Computed values

Compound	Case	Theory	Vacuum-aligned highest occupied eigenvalue of the slab in the final state without any gas-phase product [eV]	Vacuum-referenced LUMO level of the slab after the step and desorption of any gaseous product [eV]	net change over the step in the simulation cell's out-of-plane dipole (positive outwards, initial surface to final surface, any gas-phase product removed) [e Å]
hydroxylated α-cristobalite SiO2(101) (single silanols, 4.9 OH/nm²)	reaction O-AlMe(OH)* + H2O → O-Al(OH)2* + CH4 (co-reactant's ligand exchange; following O-H* + AlMe3 → O-AlMe2* + CH4 and then O-AlMe2* + H2O → O-AlMe(OH)* + CH4; the grafted Al is bonded to one O and one OH of the surface), 1.63 nm² cell	r2SCAN+rVV10	-7.56	-1.40	0.20